{"formula": "Gd₃NdGe₄O₁₄", "sg": "No. 166", "case": "temperature: 300", "xc": "DFT-r2SCAN", "τ_4ph⁻¹/τ_tot⁻¹ for heat-carrying modes (r2SCAN-BTE, T = 300 K) [%]": 15.5, "MFP below which phonons contribute 50% of κ_lat at 300 K (r²SCAN, BTE) [nm]": 25.2}
{"formula": "TiZn₂GeN₄", "sg": "No. 82", "xc": "DFT-r2SCAN", "volume per atom [Å^3/atom]": 11.7}
{"formula": "Sc₃NaS₄(0001) slab", "sg": "No. 186", "xc": "r²SCAN+rVV10", "specific surface energy [J/m^2]": 0.81}
{"formula": "Fe3Co3Ga2", "sg": "Pmmm", "xc": "DFT-r2SCAN", "volume per atom [Å^3/atom]": 11.7}